First-principles data

HSE06+D3 predicts that AuSO4 (space group Pbca) has a calculated minimum vertical gap between the valence and conduction bands of 3.26 eV, a calculated Eg (with SOC) of 3.25 eV, a density of 5.55 g/cm3 and a ΔE vs. competing phases of -84 meV atom⁻¹.

an optimally tuned hybrid with spin-orbit coupling gives orthorhombic In2SnO5 (space group Cmcm, no. 63) a calculated bandgap energy of 3.76 eV.

DFT (r2SCAN) predicts that the (1 0 1) surface plane of tetragonal Ag2GaBO4 (space group I-4, no. 82) has a surface energy of 0.59 J m-2.

DFT (r2SCAN) gives triclinic Pd12P11S13 (space group P1, no. 1) a rigidity modulus of 26 GPa and a Young's modulus E of 68 GPa.